Simulation summary

| Compound | Space group | Case | Theory | Result |
|---|---|---|---|---|
| Li-Mg-Sn compound Li3MgSn4 | P4/mmm | - | DFT (PBEsol) | calculated density 5.14 g cm⁻³; electronic density of states at the Fermi level N(E_F) 0.35 per eV per atom |
| Hf7O10F8 | P2/m | - | hybrid DFT (HSE06) | calculated minimum vertical gap between the valence and conduction bands 5.73 eV; bandgap calculated with spin–orbit coupling (SOC) 5.64 eV; calculated density 7.56 g cm⁻³; energy relative to competing phases 38 meV/atom |
| RhH2 | Fm-3m | - | DFT (r2SCAN) | formation enthalpy 0.00 eV atom⁻¹ |
| yttrium palladium carbide (Y3PdC) | Cmcm | compare: mixture | RPBE | volume calculated with the RPBE functional 22.64 Å3/atom; RPBE enthalpy of formation ΔH_f at 0 K -0.479 eV atom⁻¹ |
| Ga | Imma | - | DFT (r2SCAN) | formation enthalpy 0.12 eV atom⁻¹ |
| BaCu2Te2 | I4/mmm | - | DFT (r2SCAN) | magnetic moment per atom 0.00 μ_B/atom |
| KCuCl2 | I4/mcm | - | DFT (r2SCAN) | calculated density 2.76 g cm⁻³; energy relative to competing phases 20 meV/atom |
| thorium ruthenium phosphide (ThRu2P2) | I4/mmm | - | DFT (PBEsol) | atomic volume 16.0 Å3/atom |